Simulation summary

## copper monoxide (CuO) (P4_2/mnm)
revPBE results
electronic density of states near the Fermi level (within about 0.2 eV): 0.998 states/eV per atom

## CoCuSn8 (C222)
DFT-PBEsol results
electronic density of states near the Fermi level (within about 0.2 eV): 0.399 states/eV per atom

## strontium chromium rhenium oxide (Sr2CrReO6) (Fm-3m)
DFT-PBE results
remark: doubtful
electronic density of states near the Fermi level (within about 0.2 eV): 0.240 states/eV per atom
spin polarization around the Fermi energy: -99.63 %
largest local magnetic moment (spin contribution): 1.926 μ_B

## B2 YMg (Pm-3m)
DFT-PBEsol results
electronic density of states near the Fermi level (within about 0.2 eV): 1.238 states/eV per atom
average electron speed at the Fermi level: 2.921 10⁵ m/s
direction-averaged Drude plasma frequency: 3.782 eV
ρ_0λ averaged over transport directions: 11.20 10⁻¹⁶ Ω m²

## TaW2N3 (R32), +1% (0001) biaxial strain
DFT-r2SCAN results
electronic density of states near the Fermi level (within about 0.2 eV): 0.459 states/eV per atom
total energy per atom referenced to zero strain: 4.407 meV per atom
avg. in-plane stress (+ = tension): 6.676 GPa

## Mo3Al5 (P4/mmm), +1.5% shear strain between [110] and [001]
DFT-PBEsol results
electronic density of states near the Fermi level (within about 0.2 eV): 0.695 states/eV per atom

## TiO (Fm-3m)
DFT (LDA) results
electronic density of states near the Fermi level (within about 0.2 eV): 0.599 states/eV per atom
average electron speed at the Fermi level: 5.860 10⁵ m/s

## CoIr2NiAl4 (I4mm)
optB88-vdW results
electronic density of states near the Fermi level (within about 0.2 eV): 0.376 states/eV per atom